Formula, Symmetry, Method, Result
anatase TiO2, I41/amd, r2SCAN, "single-axis rms displacement u_rms (Ti, 298 K) 0.070 Å; single-axis rms displacement u_rms (O, 298 K) 0.082 Å"
defect stannite ZnGa2Se4, I-42m, r2SCAN, "single-axis rms displacement u_rms (Zn, 298 K) 0.112 Å; single-axis rms displacement u_rms (Ga, 298 K) 0.099 Å; single-axis rms displacement u_rms (Se, 298 K) 0.097 Å"
AcCl3, P63/m, r2SCAN+rVV10, "single-axis rms displacement u_rms (Ac, 298 K) 0.099 Å; single-axis rms displacement u_rms (Cl, 298 K) 0.115 Å"
Y2In, P63/mmc, r2SCAN, "single-axis rms displacement u_rms (Y, 298 K) 0.106 Å; single-axis rms displacement u_rms (In, 298 K) 0.101 Å"